[r2SCAN] trigonal HfTaNb [P3m1, trigonal], neutral Nb-site vacancy (VNb), 27-atom supercell, elemental reference states: formation enthalpy = 2.34 eV